{"compound": "YScF6", "space_group": "Fm-3m", "method": "LDA", "volume [Å³ per atom]": 17.4}